DFT results

3R-InSe, Al substituting for Se (site 2 of 2), sublattice concentration 1/14 / r2SCAN+rVV10 (remark: doubtful) / ΔE_sub 3.58 eV
In4PAs2Sb in I-42m, Zn substituting for In, sublattice concentration 1/16 / DFT (r2SCAN) / ΔE_sub 0.70 eV
LiMnO2 in Fddd, Pb substituting for Li, 1 in 8 / r2SCAN+rVV10 / ΔE_sub 5.16 eV
InAl5As2Sb4 in P3m1, Si substituting for Sb (site 3 of 4), 1 in 12 / r2SCAN+SOC (remark: doubtful: it includes the strain energy of another functional's geometry) / ΔE_sub 1.06 eV
ZrScS in P4/nmm, Mo substituting for Sc, sublattice concentration 1/8 / DFT-PBEsol (remark: doubtful: the cell isn't fully relaxed) / ΔE_sub 3.00 eV
Hg19Cs5 in I4/m, In substituting for Hg (4-fold site), sublattice concentration 1/19 / hybrid DFT (HSE06) (remark: doubtful: it includes the strain energy of another functional's geometry) / ΔE_sub 0.45 eV
Ga2Ru2LaB in P4/mmm, Li substituting for Ga, sublattice concentration 1/8 / r2SCAN+SOC (remark: doubtful: it includes the strain energy of another functional's geometry) / ΔE_sub 1.38 eV
Ga4Zn3PtCa2 in P-4m2, Sr substituting for Ca, sublattice concentration 1/8 / DFT-PBEsol / ΔE_sub 0.01 eV
Al2Hf8C3N3 in P-3m1, O substituting for N (site 2 of 2), sublattice concentration 1/9 / MACE-MPA-0 (machine-learned potential) / ΔE_sub -1.07 eV
KNCO in R3m, Ge substituting for N, sublattice concentration 1/16 / BEEF-vdW (remark: doubtful: it includes the strain energy of another functional's geometry) / ΔE_sub 3.97 eV
Mn2LaBaS5 in P4/mmm, I substituting for S (site 2 of 2), sublattice concentration 1/20 / r2SCAN+rVV10 (remark: not the ground state; doubtful: it includes the strain energy of another functional's geometry) / ΔE_sub 0.80 eV
Ga3Ir4ScLa2 in C222, Ba substituting for La, sublattice concentration 1/6 / hybrid DFT (HSE06) / ΔE_sub 1.52 eV